Calculated properties

WC-type NbN (P6̄m2), (303̄1) slab | r2SCAN | specific surface energy: 2.93 J/m²
Tl3TaS4 (I-43m), (110) surface | r2SCAN | specific surface energy: 0.13 J/m²
orthorhombic Cr₃AlB₄ (Pmmm), (103) slab | r2SCAN | specific surface energy: 2.07 J/m²
Pb3Zn3V2TeO14 (P321), (10-10) surface | r2SCAN | specific surface energy: 0.41 J/m²
cubic Y₆In₂N (Fm3̄m), (110) slab | r2SCAN | specific surface energy: 1.20 J/m²
cubic PrYCo₄ (F4̄3m), (331) slab | r2SCAN | specific surface energy: 1.25 J/m²
cubic Mg₅Pd₁₀Si₁₆ (F4̄3m), (100) slab | r2SCAN | specific surface energy: 1.24 J/m²
La3SbO7 (Cmcm), (201) surface | r2SCAN | specific surface energy: 1.30 J/m²
orthorhombic Hf₂ZrGaC (Cmcm), (130) slab | r2SCAN | specific surface energy: 1.98 J/m²
cubic Y₂HgO₄ (Fd3̄m), (311) slab | r2SCAN | specific surface energy: 1.08 J/m²
orthorhombic AgHgAsO₄ (Cmcm), (111) slab | r2SCAN | specific surface energy: 0.38 J/m²
Ti2AsTe2 (R-3m), (0001) surface | r²SCAN+rVV10 | specific surface energy: 0.19 J/m²